DFT (LDA) run on Xe (Fmmm) finished: structural energy difference ΔE relative to the hcp phase = 27.42 meV per atom
DFT-PBEsol run on K2Cu2CrTe4 (C2/m) finished: formation energy from the elements = -0.44 eV/atom
hybrid DFT (HSE06) run on monoclinic PbSnMgTe₃ (C2/m), ordering with C2 symmetry, 57% of pairs unlike (remark: doubtful: a label or description may not fit the structure that was computed) finished: formation energy from the elements = -0.55 eV/atom
evGW@r²SCAN run on orthorhombic zinc metastannate (Amm2) finished: calculated E_g = 3.08 eV [measured: ZnSnO3 (phase not stated): band gap = 3.5 eV (1e+20 carriers per cm³)]
optB88-vdW run on monoclinic ordered AlP₀.₁₂₅As₀.₃₇₅Sb₀.₅ (C2), under uniaxial strain of +1.5% in the [010] direction finished: conduction-band effective mass = 0.34 m₀
WC run on Ruddlesden–Popper Sr₃V₂O₇ finished: N(E) within ~0.4 eV of E_F = 0.363 states/eV per atom, spin polarization P close to the Fermi level = 30.32 %, maximum site-projected spin moment = 0.532 μ_B
DFT (r2SCAN) run on hexagonal PtAg₁₅ (P6̄m2) finished: N(E) within ~0.4 eV of E_F = 0.282 states/eV per atom
rVV10 run on tetragonal Ag₅GaAs (P4/mmm) finished: N(E) within ~0.2 eV of E_F = 0.340 states/eV per atom
DFT (r2SCAN) run on tetragonal Fe₆InSb (P4/mmm), biaxially strained by +3.6% in the (001) plane, cell otherwise fixed finished: net magnetic moment μ = 2.08 μB/atom
DFT (r2SCAN) run on tetragonal RbAuC₂ (P4/mmm) finished: G_VRH = 16.96 GPa, Hill Young's modulus E_H = 44.00 GPa, single-crystal elastic constant C11 = 26.35 GPa, single-crystal elastic constant C12 = 15.41 GPa, single-crystal elastic constant C13 = 0.55 GPa
DFT (r2SCAN) run on Ba4Mg3Zn (P4/mmm) finished: volume = 39.7 Å3/atom
DFT-PBEsol run on triclinic Ge₂Bi₂Te₅ (P1), ordering with P1 symmetry, 44% of pairs unlike finished: volume = 31.1 Å3/atom
hybrid DFT (HSE06) run on Hf2Ti2NbN5 (R-3m), +2.4% biaxial strain in the (0001) plane, other dimensions held finished: N(E) within ~0.2 eV of E_F = 0.268 states/eV per atom, strain energy per atom = 23.13 meV per atom, avg. in-plane stress (+ = tension) = 13.87 GPa
DFT-PBEsol run on tetragonal B₂CSe (I4̄2d), constrained to the B₂CS lattice finished: conduction-band effective mass = 0.30 m₀
v2-sregTM run on hexagonal Ti₄InPbN₂ (P6̄m2), constrained to the Ti₄InGeN₂ lattice finished: N(E) within ~0.2 eV of E_F = 0.653 states/eV per atom
PET-OMat-S (machine-learned potential) run on HfFe2 (Fd-3m) finished: volume = 14.0 Å3/atom
hybrid DFT (HSE06) run on trigonal VSn₂PtTe₈ (P3̄m1) finished: net magnetic moment μ = 0.16 μB/atom
hybrid DFT (HSE06) run on rhombohedral H₄MnP₃NS₆ (R3) finished: volume = 18.1 Å3/atom
DFT-PBEsol run on orthorhombic SrPb₄Se₄S (Immm), -1% biaxial strain parallel to (100) (remark: doubtful) finished: orientationally averaged effective hole mass (harmonic average) = 0.155 m₀
DFT-PBEsol run on tetragonal ordered YGa₀.₅Al₀.₅ (P4/mmm) finished: volume = 22.3 Å3/atom
DFT-PBEsol run on cubic TiOsFeAl (F4̄3m) finished: net magnetic moment μ = 0.20 μB/atom
DFT-PBEsol run on Y6WS12 (R-3), -1.6% biaxial strain in the (0001) plane finished: conduction-band effective mass = 0.64 m₀
DFT (r2SCAN) run on orthorhombic ordered Mo₀.₅W₀.₅Cr₂ (Pmma) (remark: doubtful: it includes the strain energy of another functional's geometry) finished: formation energy from the elements = 0.29 eV/atom
PET-OMat-S (machine-learned potential) run on rhombohedral InGa₃Al₂N₆ (R3) finished: G_VRH = 102.1 GPa, Hill Young's modulus E_H = 253.9 GPa, single-crystal elastic constant C11 = 316.4 GPa, single-crystal elastic constant C12 = 106.8 GPa, single-crystal elastic constant C13 = 79.36 GPa, single-crystal elastic constant C33 = 321.7 GPa